First-principles data

Calculations on C on Al's site next to N on O's site in α-Al2O3 (space group R-3c) (charge -1, spin 1/2, about C1 symmetry, nucleus: Al with 6 O at 1.75 to 2.12 Å, 3.15 Å from the atom with the most spin) with r2SCAN on HSE06 geometries (remark: this charge is never the stable one) yield a quadrupole coupling eQVzz/h of ²⁷Al of -7.89 MHz and a net spin on the atom (in its Voronoi cell) of 0.007 electrons.